{"compound": "glassy InGaZnO4", "system": "O atom (neighbours Ga at 1.84 Å (which has 4 O), Ga at 1.85 Å (3 O), Zn at 1.93 Å (4 O); 3.35 Å from the defect) at an O vacancy holding one H (charge 0; as H on metal; the missing O was bonded to 2 Ga and 1 Zn; nearest metals Zn at 1.8 Å, Ga at 1.9 Å, Ga at 1.9 Å, Zn at 3.2 Å and In at 3.3 Å)", "method": "r²SCAN", "remark": "a learned potential made the glass; it may ionize in a larger cell; this form is never the stable one in HSE06", "net s spin on the atom (in its PAW sphere) [electrons]": 0.007, "net p spin on the atom (in its PAW sphere) [electrons]": 0.065}